DFT results

With DFT-HSE06, we obtain for wurtzite AlN with substitutional Ca on 6.25% of cations, charge-compensated by N vacancies on 2.08% of the N sublattice (σ = 0, single SQS configuration, Al45Ca3N47) an ε_11^S (static, ⊥ c) of 8.23 and a static k value along c at fixed strain of 10.73.

With DFT-HSE06, we obtain for Mg-doped wurtzite ZnO with Mg on 25% of cation sites, confined to alternate (0001) planes (no external stress, supercell composition Zn36Mg12O48) (remark: not checked against measurements) an ε_11^S (static, ⊥ c) of 7.36 and a static k value along c at fixed strain of 8.20.

Calculations on Gd-substituted wurtzite AlN (8.33% cation-site substitution) ((0001)-oriented film at -2% biaxial strain, single Al44Gd4N48 special quasirandom structure) with DFT-PBEsol (remark: not checked against measurements) yield an ε_11^S (static, ⊥ c) of 8.86 and a static k value along c at fixed strain of 10.51.

Calculations on zinc- and silicon-codoped wurtzite GaN, with 8.33% and 8.33% of cation sites occupied, respectively ((0001)-oriented film at +2% biaxial strain, single Ga40Zn4Si4N48 special quasirandom structure) with DFT-r2SCAN (remark: not checked against measurements) yield an ε_11^S (static, ⊥ c) of 10.64 and a static k value along c at fixed strain of 11.21.

Calculations on Sc-substituted wurtzite AlN (41.7% cation-site substitution) (σ = 0, single SQS configuration, Al28Sc20N48) with DFT-HSE06 yield an ε_11^S (static, ⊥ c) of 9.54 and a static k value along c at fixed strain of 13.82.

With DFT-r2SCAN, we obtain for wurtzite AlN with Ca on 8.33% of the cation sites and V on 4.17% of the cation sites (stress-free, one quasi-random Al42Ca4V2N48 cell) an ε_11^S (static, ⊥ c) of 8.85 and a static k value along c at fixed strain of 10.61.

With DFT (LDA), we obtain for zinc- and silicon-codoped wurtzite Al0.67Sc0.33N, with 2.08% and 2.08% of cation sites occupied, respectively (σ = 0, single SQS configuration, Al30Sc16SiZnN48) an ε_11^S (static, ⊥ c) of 9.86 and a static k value along c at fixed strain of 14.08.

Calculations on Mg-substituted wurtzite ZnO (33.3% cation-site substitution) ((0001)-oriented film at +2% biaxial strain, single Zn32Mg16O48 special quasirandom structure) with DFT (LDA) (remark: not checked against measurements) yield an ε_11^S (static, ⊥ c) of 7.83 and a static k value along c at fixed strain of 9.21.

Calculations on wurtzite AlN with Gd on 16.7% of the cation sites ((0001) film at +1% biaxial strain, one quasi-random Al40Gd8N48 cell) with DFT-PBEsol (remark: not checked against measurements) yield an ε_11^S (static, ⊥ c) of 10.07 and a static k value along c at fixed strain of 12.50.

Calculations on zinc- and titanium-codoped wurtzite GaN, with 16.7% and 16.7% of cation sites occupied, respectively (σ = 0, single SQS configuration, Ga32Zn8Ti8N48) with r²SCAN+rVV10 (remark: not checked against measurements) yield an ε_11^S (static, ⊥ c) of 11.36 and a static k value along c at fixed strain of 13.14.

With DFT-r2SCAN, we obtain for Lu-substituted wurtzite Al0.83Sc0.17N (2.08% cation-site substitution) (σ = 0, single SQS configuration, Al39Sc8LuN48) an ε_11^S (static, ⊥ c) of 8.75 and a static k value along c at fixed strain of 10.98.

With DFT (LDA), we obtain for wurtzite AlN with Zn on 4.17% of the cation sites and Ta on 2.08% of the cation sites (stress-free, one quasi-random Al45Zn2TaN48 cell) an ε_11^S (static, ⊥ c) of 8.41 and a static k value along c at fixed strain of 10.12.

With DFT-PBEsol, we obtain for calcium- and titanium-codoped wurtzite GaN, with 8.33% and 8.33% of cation sites occupied, respectively ((0001)-oriented film at +2% biaxial strain, single Ga40Ca4Ti4N48 special quasirandom structure) (remark: not checked against measurements) an ε_11^S (static, ⊥ c) of 12.08 and a static k value along c at fixed strain of 14.30.

Calculations on wurtzite GaN with Y on 41.7% of the cation sites (stress-free, one quasi-random Ga28Y20N48 cell) with DFT-r2SCAN (remark: not checked against measurements) yield an ε_11^S (static, ⊥ c) of 12.30 and a static k value along c at fixed strain of 15.32.

With DFT-HSE06, we obtain for wurtzite Al0.75Sc0.25N with Si on 18.8% of the cation sites and compensating vacancies on 6.25% of the cation sites (stress-free, one quasi-random Al24Sc12Si9N48 cell) an ε_11^S (static, ⊥ c) of 9.22 and a static k value along c at fixed strain of 16.06.

Calculations on wurtzite GaN with Y on 8.33% of the cation sites ((0001) film at +1% biaxial strain, one quasi-random Ga44Y4N48 cell) with DFT (LDA) (remark: not checked against measurements) yield an ε_11^S (static, ⊥ c) of 10.59 and a static k value along c at fixed strain of 12.06.